Calculated properties

When one Pt atom on free-standing single-layer 1H-MoS2 with a lone substitutional Nb on one Mo position (at its final position after adsorption) is calculated with r²SCAN+rVV10, the Bader partial charge of platinum is 0.09 e, the local magnetic moment on the Pt atom from Hirshfeld partitioning is 0.19 Bohr magnetons, the total magnetic moment is 1 Bohr magnetons, the shortest Pt–S interatomic distance is 2.31 Å and the shortest Pt–Nb interatomic distance is 2.74 Å.
When the Pt_Ta defect in TaSi2 (space group P6_222) is calculated with r2SCAN, the partial charge on platinum from Bader analysis is -1.05 e, the μ(Pt) is 0.0 Bohr magnetons, the defect relaxation volume is -1.3 Å3, the d_min(Pt-Si) is 2.60 Å and the d_min(Pt-Ta) is 3.23 Å.
When single Pt adatom on a free-standing pristine GaS monolayer (at its final position after adsorption) is calculated with r²SCAN+rVV10, the Bader partial charge of platinum is -0.27 e, the local magnetic moment on the Pt atom from Hirshfeld partitioning is 0.00 Bohr magnetons, the total magnetic moment is 0 Bohr magnetons, the shortest Pt–S interatomic distance is 2.27 Å and the shortest Pt–Ga interatomic distance is 2.30 Å.
When a surface Pt atom (bonded to 9 Pt, and to Mo of the adsorbate; 0.1 Å above the adsorbate-free surface's top heavy atom; one of 2 alike) beside the adsorbed product of the step MoO2Cl2 → MoOCl2* + O* on clean Pt(111) (areal coverage of 0.94 per square nanometer) is calculated with r²SCAN on r²SCAN+rVV10 geometries (remark: the program warned about the relaxation's electronic state; the product may have lower forms), the net Bader charge of the platinum atom in the ground state is -0.17 e, the Bader charge of Pt with the core hole (hole charge included) is -0.11 e and the initial-state ΔBE(Pt 4f7/2) range across like atoms (max − min) is 0.06 eV.